Calculated properties

The (001) facet of Rb2Gd4Cu4S9 (C2/m) (top layer S, then Gd and, on the other side, top layer RbCuS, then S) was studied in r2SCAN, where its mean surface energy γ equals 0.50 J/m^2 and its average tensile surface stress (τ11 + τ22)/2 equals 0.2 N/m.
Within r2SCAN, the (001) facet of Sr2MgZn4Sn3 (P-4m2) (top layer Sr, then Sn and, on the other side, top layer Zn, then MgSn) is found to have a mean surface energy γ of 0.84 J/m^2 and an average tensile surface stress (τ11 + τ22)/2 of -0.7 N/m.
The (101) surface of RuZn3 (I4/mmm) (ending in Zn over Zn, Zn and Ru and, on the other side, ending in Zn over Zn and Ru) was studied in r2SCAN, where its mean surface energy γ equals 1.76 J/m^2 and its average tensile surface stress (τ11 + τ22)/2 equals 1.8 N/m.
The (110) facet of ordered CdSiAs1.5P0.5 (C2) (top layer a half layer of As, then Cd) was studied in r2SCAN, where its mean surface energy γ equals 0.75 J/m^2, its energy of the lowest unoccupied surface state below the CBM equals 0.48 eV and its average tensile surface stress (τ11 + τ22)/2 equals 2.0 N/m.
Within r2SCAN, the (101) surface of CaPdAgGe2 (I-4m2) (ending in Ca over Pd and, on the other side, ending in Ag over Ge) is found to have a mean surface energy γ of 0.96 J/m^2 and an average tensile surface stress (τ11 + τ22)/2 of 0.8 N/m.
The (10-10) facet of ZrAgAl (P-6m2) (top layer Ag, then Al and, on the other side, top layer Zr, then Al) was studied in r2SCAN, where its mean surface energy γ equals 1.86 J/m^2 and its average tensile surface stress (τ11 + τ22)/2 equals 1.1 N/m.
Within r2SCAN, the (101) facet of HfAl2Ge (I4/mmm) (top layer Al, then Hf and, on the other side, top layer Ge, then Al) is found to have a mean surface energy γ of 1.49 J/m^2 and an average tensile surface stress (τ11 + τ22)/2 of 1.1 N/m.
The (001) facet of Tb3Tl5 (Cmcm) (top layer Tl, then 2 Tb and, on the other side, top layer TbTl3, then Tl) was studied in r2SCAN, where its mean surface energy γ equals 0.86 J/m^2 and its average tensile surface stress (τ11 + τ22)/2 equals 1.4 N/m.